{"formula": "YScIn2N4", "sg": "P2/m", "xc": "DFT (PBEsol)", "computed largest gap near EF [eV]": 1.757, "computed energy separation between the highest filled and lowest empty states [eV]": 1.757}
{"formula": "InBiSb", "sg": "P63/mmc, #194", "xc": "DFT-LDA", "E_f [eV per atom]": 0.09}
{"formula": "Pd8Zn2P", "sg": "P4/mmm", "case": "Cd substituting for Zn, 1 in 8", "xc": "HSE06 hybrid DFT", "remark": "doubtful: it includes the strain energy of another functional's geometry", "substitution energy [eV]": 0.21}
{"formula": "Hf2RhZn", "sg": "P4/mmm", "case": "(110) surface, 4.6 Å film", "xc": "r2SCAN meta-GGA", "workfunction [eV]": 4.29}
{"formula": "MgCd4ZnS6", "sg": "Pm, #6", "xc": "r2SCAN meta-GGA", "computed largest gap near EF [eV]": 1.915, "computed energy separation between the highest filled and lowest empty states [eV]": 1.915}
{"formula": "Sr4MgZnSb2As2", "sg": "Cm, #8", "xc": "DFT (PBEsol)", "direction-averaged hole mass mh (harmonic mean) [m_0]": 0.273, "excess enthalpy over a mechanical mixture of Cm Sr4MgZnSb4 and Cm Sr4MgZnAs4 [meV per atom]": -0.716}
{"formula": "Ag3AuSe2", "sg": "R32, #155", "case": "Zn_Au defect, site fraction 1/4", "xc": "HSE06 hybrid DFT", "computed energy separation between the highest filled and lowest empty states [eV]": 0.000}
{"formula": "YNi2CuGa4", "sg": "R-3m", "case": "(10-10) surface, 5.8 Å film", "xc": "N12", "density of electronic states g(E) within roughly 0.2 eV on either side of the Fermi level [states/eV per atom]": 0.441}